According to DFT-r2SCAN, Nb6Mo (C2/m) has a worst-axis resistivity scaling figure of merit ρ_0 × λ of 7.42 ×10⁻¹⁶ Ω m².

According to DFT-r2SCAN, CuGa2LaPd (P4/nmm) has a worst-axis resistivity scaling figure of merit ρ_0 × λ of 23.0 ×10⁻¹⁶ Ω m².